When ZrPd2Sb (space group P63/mmc) (on the lattice of ZrNi2Sb) is calculated with PBEsol, the compression modulus is 324 GPa. We ran PBEsol on Li3Ge (space group Fm-3m) and found that its compression modulus is 35 GPa. When SnCr6Si (space group P3, No. 143) is calculated with PET-OMat-S (machine-learned potential), the compression modulus is 203 GPa. We ran r²SCAN+rVV10 on tungsten tetrafluoride (WF4) (space group I4/mmm, No. 139) and found that its compression modulus is 62 GPa. We ran r²SCAN on CdCa2Ba (space group Cmcm, No. 63) and found that its compression modulus is 18 GPa. When GaTi4C2O (space group P-6m2, No. 187) is calculated with PBEsol, the compression modulus is 187 GPa. When GaRh8 (space group I4/mmm, No. 139) is calculated with PET-OMat-S (machine-learned potential), the compression modulus is 225 GPa. When In6BaSi2 (space group P4/mmm, No. 123) is calculated with PET-OMAD-S (machine-learned potential), the compression modulus is 43 GPa. We ran LDA on MnCaCl6 (space group R-3, No. 148) and found that its compression modulus is 42 GPa. When ReMn2Ga (space group Fm-3m) is calculated with r²SCAN, the compression modulus is 282 GPa. When TiTa2Mo (space group P42/mmc) is calculated with PET-MAD-S 1.6 (machine-learned potential), the compression modulus is 145 GPa. When PtAg9 (space group Pmmm, No. 47) is calculated with PBEsol, the compression modulus is 131 GPa. When SrB2S4 (space group R-3, No. 148) is calculated with PBEsol, the compression modulus is 28 GPa. When MgAu5P (space group P4/mmm) is calculated with PET-OMat-S (machine-learned potential), the compression modulus is 108 GPa. We ran SevenNet-l3i5 (machine-learned potential) on SnIn3Pd12 (space group P4/mmm, No. 123) and found that its compression modulus is 145 GPa. We ran MACE-MPA-0 (machine-learned potential) on SrTlO6Br (space group P312) and found that its compression modulus is 74 GPa.